| Crystal | Case | Theory | Remark | Electric quadrupole coupling constant C_Q of the O-17 nucleus [MHz] | Quadrupolar asymmetry parameter ηQ |
|---|---|---|---|---|---|
| amorphous InGaZnO4 (cooled at 270 K/ps) | O atom (of a hydroxyl; neighbours Zn at 1.95 Å (which has 4 O), Zn at 2.24 Å (5 O), In at 2.25 Å (6 O); H at 0.967 Å; 0.97 Å from the defect) at interstitial H (charge -1; as a hydroxyl; nearest metals Zn at 2.4 Å, Zn at 2.4 Å, In at 2.5 Å, Ga at 2.6 Å and In at 2.6 Å) | HSE06 on r²SCAN geometries | such values missed their lab check; a learned potential made the glass; metals trap two of the electrons, and in HSE06 such forms are almost never as stable as charge +1 | -6.23 | 0.28 |